compound	case	method	length of the new Ru-Si bond in the product [Å]
β-phase Si3N4 (0001) facet with areal densities [Si-H] = 6.0 nm⁻² and [NH] = 6.0 nm⁻²	reaction Si-H* + RuCp2 → Si-Ru(C5H5)* + CpH (RuCp2 = bis(cyclopentadienyl)ruthenium), in-plane cell area 1.50 nm²	r²SCAN+rVV10	2.34